Computed values

Y4AlS3 in Cmmm was studied in DFT (r2SCAN), where its formation enthalpy equals -1.75 eV atom⁻¹. Within r2SCAN+U, CoMoO3(SeO3)·H2O in P-1 is found to have a formation enthalpy of -1.39 eV atom⁻¹. C17H11MnN5S2 in C2/c was studied in r2SCAN+rVV10, where its formation enthalpy equals -0.01 eV atom⁻¹. Within DFT (r2SCAN), CuAl in P21/m is found to have a formation enthalpy of -0.17 eV atom⁻¹. In the lab, CuAl (C2/m) shows a formation enthalpy of -9.5 kcal/mol (298 K). Within DFT (r2SCAN), MnCo2Pt8 in C2/m is found to have a formation enthalpy of -0.23 eV atom⁻¹. Within DFT (r2SCAN), Sr2RhPt3Zn4 in P-4m2 is found to have a formation enthalpy of -0.69 eV atom⁻¹. Within r2SCAN+rVV10, Ag3SnTe4 in Pmn21 is found to have a formation enthalpy of -0.08 eV atom⁻¹. ordered Hg1.5Cd1.5PCl3 in P-3m1 was studied in r2SCAN+rVV10, where its formation enthalpy equals -0.90 eV atom⁻¹. Within r2SCAN+rVV10, C12H12CuN4O4 in C2/c is found to have a formation enthalpy of -0.30 eV atom⁻¹. Within r2SCAN+rVV10, Rb2CuAuI6 in C2/m is found to have a formation enthalpy of -0.77 eV atom⁻¹. KNiAsCl6 in P312 was studied in r2SCAN+U+rVV10, where its formation enthalpy equals -1.16 eV atom⁻¹. AgMn2Te4 in Fd-3m was studied in r2SCAN+rVV10, where its formation enthalpy equals -0.35 eV atom⁻¹. Ra3Co(CN)3 in P63/m was studied in DFT (r2SCAN), where its formation enthalpy equals -0.62 eV atom⁻¹. Within DFT (r2SCAN), BaYMgNbO6 in P1 is found to have a formation enthalpy of -3.26 eV atom⁻¹. C32H20CrF10O4P2 in P-1 was studied in r2SCAN+rVV10, where its formation enthalpy equals -0.43 eV atom⁻¹. Nd2GeCl2 in P-3m1 was studied in r2SCAN+rVV10, where its formation enthalpy equals -1.95 eV atom⁻¹.